With rev-vdW-DF2, we obtain for CHCHCC adsorbed on Al/Cu-terminated η2-CuAl(001) (axes b < c < a) a shortest C-Al distance (adsorbate C, surface Al) of 2.00 Å, a longest carbon-carbon bond length in the adsorbate of 1.42 Å and an intramolecular C–H bond length of the adsorbed species of 1.10 Å.
Calculations on adsorbed CHCOH on Al/Ru-terminated RuAl(110) with rev-vdW-DF2 yield a shortest C-Al distance (adsorbate C, surface Al) of 2.09 Å, a shortest C-Ru distance (adsorbate C, surface Ru) of 2.16 Å, an intramolecular C–H bond length of the adsorbed species of 1.10 Å, a carbon–carbon bond length in the adsorbate of 1.40 Å, an intramolecular C–O bond length of the adsorbed species of 1.38 Å and an intramolecular O–H bond length of the adsorbed species of 0.98 Å.
Calculations on Cp adsorbed on Al-terminated NiAl(100) with rev-vdW-DF2 yield a shortest C-Al distance (adsorbate C, surface Al) of 2.04 Å and a longest carbon-carbon bond length in the adsorbate of 1.57 Å.